Simulation summary

[r2SCAN+rVV10] CrW2Se4S2 [Pc] (remark: metallic, and in good metals electrons carry most of the heat): Pugh's ratio B/G = 1.44, v_l = 3.58 km/s, transverse speed of sound = 2.15 km/s, average sound speed v_avg = 2.38 km/s, Debye temperature θ_D = 264 K, minimum lattice thermal conductivity = 0.61 W/(m·K)
[DFT (r2SCAN)] TlBa2SbO6 [Fm-3m]: Pugh's ratio B/G = 2.03, v_l = 5.35 km/s, transverse speed of sound = 2.92 km/s, average sound speed v_avg = 3.26 km/s, Debye temperature θ_D = 394 K, minimum lattice thermal conductivity = 1.0 W/(m·K)
[DFT (r2SCAN)] Ca2LaAlN [P4/mmm]: d ln M/d ln V = -1.30, inverse volume compressibility = 57.6 GPa
[DFT (r2SCAN)] Zr5Ni4P4 [I4/m]: Fermi-level density of states = 0.65 per eV per atom
[r2SCAN+U+rVV10] ordered K0.5Na0.5CoCl3 [C2/c]: average net Bader charge per K atom = 0.86 e, average net Bader charge per Na atom = 0.89 e, average net Bader charge per Co atom = 1.23 e, average net Bader charge per Cl atom = -0.70 e
[DFT (r2SCAN)] Ti2MoP2 [P4/mbm]: ρλ along the worst axis = 13.3 ×10⁻¹⁶ Ω m²
[r2SCAN + SOC] K2AgSb [Cmcm]: valence-band spin splitting = 0.00 meV, VB spin-splitting coefficient α = 0.00 eV Å, spin-splitting energy ΔE (CB) = 0.00 meV, linear spin-splitting coefficient of the conduction band = 0.00 eV Å
[r2SCAN+U] Rb3NpF6 [P21/c]: 4p-projected electron count per Rb site in the occupied bands = 6.0, normalized first moment of the occupied Rb 4p projected density of states about the VBM = -11.84 eV, 6d-projected electron count per Np site in the occupied bands = 0.9, normalized first moment of the occupied Np 6d projected density of states about the VBM = -6.11 eV, 5f-projected electron count per Np site in the occupied bands = 4.2, normalized first moment of the occupied Np 5f projected density of states about the VBM = -0.25 eV